First-principles data

Calculations on the (010) facet of In₃SbS₆ (#11) (t_film = 3.8 Å) with MACE-MPA-0 (machine-learned potential) yield a surface energy of 0.19 J/m2.
With PBEsol, we obtain for the (110) facet of CrB-type YGe (t_film = 7.9 Å) a surface energy of 1.70 J/m2.
Calculations on the (001) facet of ordered In₀.₅Al₀.₅Se (#15) (t_film = 17.2 Å) with PBEsol yield a surface energy of 0.49 J/m2.
With MS-PBEl, we obtain for the (100) facet of Ba₂SrCl₆ (#71) (t_film = 10.1 Å) (remark: doubtful: it includes the strain energy of another functional's geometry) a surface energy of 0.20 J/m2.
Calculations on the (001) facet of Mo₃Zn₂N (#213) (t_film = 6.7 Å) with vdW-DF-C09 (remark: doubtful: it includes the strain energy of another functional's geometry) yield a surface energy of 3.14 J/m2.
Calculations on the (11-20) facet of Rh₂NiAl₄ (#166) (t_film = 10.3 Å) with r2SCAN yield a surface energy of 1.85 J/m2.
Calculations on the (100) surface of Ta2Nb4CN5 (C2/m) (11.3 Å film) with r2SCAN yield a surface energy of 2.60 J/m2.
Calculations on the (100) facet of BaAgGa₃ (#107) (t_film = 6.7 Å) with HSE06 (remark: doubtful: it includes the strain energy of another functional's geometry) yield a surface energy of 0.73 J/m2.
With HSE03, we obtain for the (100) facet of Cu₅Sn (#65) (t_film = 7.6 Å) (remark: doubtful: it includes the strain energy of another functional's geometry) a surface energy of 1.13 J/m2.
With SevenNet-0 (machine-learned potential), we obtain for the (110) facet of MgZrPtAg (#216) (t_film = 9.3 Å) a surface energy of 0.97 J/m2.
With r2SCAN, we obtain for the (11-20) facet of ordered Cs₀.₅Rb₀.₅YSe₂ (#187) (t_film = 6.3 Å) a surface energy of 0.61 J/m2.
Calculations on the (100) facet of Cr₄Ru (#87) (t_film = 9.6 Å) with MACE-MPA-0 (machine-learned potential) yield a surface energy of 2.88 J/m2.